First-principles data

G0W0+BSE predicts that ZnO2 (Pa-3) (remark: doubtful: the k-points may have missed a band edge, or a crossing of bands) has a lowest bright exciton energy of 4.535 eV.

HSE06+BSE predicts that delafossite CuAlO2 (R-3m) (ε_biax = +1% in the (10-10) plane) has a lowest bright exciton energy of 3.561 eV and a refractive index at λ = 589 nm from the Bethe–Salpeter equation of 2.465.